LAK on r2SCAN geometries gives an O atom (bonded to 2 In and 2 Zn; 3.08 Å from the defect) at an O vacancy holding one H (charge +1; as H on metal; the missing O was bonded to 1 In and 2 Zn; nearest metals Zn at 1.8 Å, Zn at 1.9 Å, In at 2.8 Å, Zn at 2.8 Å and Zn at 3.3 Å) in amorphous In-Ga-Zn-O (In:Ga:Zn = 1:1:2) (remark: such values missed their lab check; a learned potential made the glass; the sign means little, as η is near 1) a ¹⁷O C_Q of -1.99 MHz.
HSE06-D3(BJ)//r2SCAN+rVV10 gives H2 adsorbed on O-bound Ru(CO)₃(TMM·H) complex from the reaction of Ru(TMM)(CO)₃ (TMM = trimethylenemethane) with surface O-H on amorphous TiO₂ having 4.1 OH per nm² (1.46 nm² periodic slab model) (remark: not checked against measurements; one patch of a glass that a learned potential made) a molecular adsorption energy (negative if bound) of -0.10 eV.